Calculated properties

When Ir substituting for Pb in alpha-PbO in P4/nmm (1 in 16) is calculated with DD-r2SCANH (remark: doubtful: differences from other cells or methods may come from unequal k-meshes, smearings or other settings), the maximum spin magnetic moment on a single atom is 0.669 μB.
When ZrVO4 in P2/c is calculated with vdW-DF-cx, the maximum spin magnetic moment on a single atom is 0.926 μB.
We ran r2SCAN+rVV10 on the (110) surface of Hf3MnIr2 in P4/mmm (4.6 Å film) and found that its maximum spin magnetic moment on a single atom is 3.531 μB.
We ran r2SCAN on Cs2OsCl5Br in I4mm and found that its maximum spin magnetic moment on a single atom is 1.322 μB.